DFT results

At the vdW-DF3-opt1 level, zirconium incorporated on the hafnium sublattice (ZrHf) in Ti2Hf2MoC5 [R-3m, rhombohedral] (1 in 8) (remark: doubtful: it includes the strain energy of another functional's geometry) shows a substitution energy of 0.2 eV.
According to r2SCAN, sulfur incorporated on the phosphorus sublattice (SP) (site 4 of 4) in B3P2Sb [P3m1, trigonal] (1 in 16) has a substitution energy of 1.8 eV.
At the r²SCAN+SOC level, Cd substituting for Zn (next to 12 Ni, 1 Zn and 3 Zr) in ZrNi8Zn3 [P3m1] (1 in 9) (remark: doubtful: it includes the strain energy of another functional's geometry) shows a substitution energy of 0.3 eV.
At the PET-MAD-S 1.6 (machine-learned potential) level, lead incorporated on the magnesium sublattice (PbMg) in MgZnGaAl2 [I4mm, tetragonal] (1 in 5) shows a substitution energy of 0.6 eV.
According to GAM, antimony incorporated on the phosphorus sublattice (SbP) (8-fold site) in La2ScRh4P3 [P-4m2, tetragonal] (1 in 12) (remark: doubtful: it includes the strain energy of another functional's geometry) has a substitution energy of 0.0 eV.
At the optB88-vdW level, bromine incorporated on the sulfur sublattice (BrS) (next to 3 Cd and 1 Mg) in MgCdSSe [Pm, monoclinic] (1 in 8) (remark: doubtful: it includes the strain energy of another functional's geometry) shows a substitution energy of 0.9 eV.
According to HSE06, palladium incorporated on the nickel sublattice (PdNi) (5-fold site) in TiNi2Si3 [I4/mmm, tetragonal] (1 in 16) has a substitution energy of 0.8 eV.
At the r2SCAN level, Bi substituting for Ti (site 2 of 2) in D024 TiPd3 [P63/mmc] (1 in 12) shows a substitution energy of 2.1 eV.
At the SevenNet-l3i5 (machine-learned potential) level, phosphorus incorporated on the selenium sublattice (PSe) in AgIn5S4Se4 [P-42m, tetragonal] (1 in 8) shows a substitution energy of 1.5 eV.
According to rVV10, silicon incorporated on the phosphorus sublattice (SiP) (site 2 of 2) in P2WO8 [C2/m, monoclinic] (1 in 8) (remark: doubtful: the cell isn't fully relaxed) has a substitution energy of 0.0 eV.
At the optB88-vdW level, Ba substituting for Ca in CaWO4 [C2/c] (1 in 4) (remark: doubtful: it includes the strain energy of another functional's geometry) shows a substitution energy of 0.7 eV.
At the PET-MAD-S 1.6 (machine-learned potential) level, tin incorporated on the lead sublattice (SnPb) (6-fold site) in Pd3Pb2Se2 [R-3m, rhombohedral] (1 in 8) shows a substitution energy of 0.1 eV.
At the PBEsol level, manganese incorporated on the nickel sublattice (MnNi) in Ni2B [I4/mcm, tetragonal] (1 in 16) shows a substitution energy of 0.3 eV.
According to TM, tin incorporated on the germanium sublattice (SnGe) (4-fold site) in La2AgZn4Ge3 [C222, orthorhombic] (1 in 9) (remark: doubtful: it includes the strain energy of another functional's geometry) has a substitution energy of -0.2 eV.
According to PBEsol, Bi substituting for S (site 1 of 2) in SnHgS2 [P3m1] (1 in 18) (remark: doubtful) has a substitution energy of 1.8 eV.
At the HSE06 level, cobalt incorporated on the palladium sublattice (CoPd) in PdSn5 [Fmmm, orthorhombic] (1 in 4) (remark: doubtful: it includes the strain energy of another functional's geometry) shows a substitution energy of 2.1 eV.